Calculated properties

| compound | case | theory | remark | transition level above valence band of InAs (-1/-2) [eV] | transition level below conduction band of InAs (-1/-2) [eV] | transition level above valence band of amorphous HfO2 (-1/-2) [eV] | transition level below conduction band of amorphous HfO2 (-1/-2) [eV] |
|---|---|---|---|---|---|---|---|
| In vacancy near the interface of HfO2 on In-terminated InAs(001) | 3.5 Å into the InAs from interface 2, the lower cation-terminated (001) face of InAs against HfO2, at a site bonded to 4 As | HSE06 hybrid DFT | one site in one model; one charge is only metastable; not converged with the cell's size; this method missed its lab check | 0.96 | -0.72 | 3.08 | 2.47 |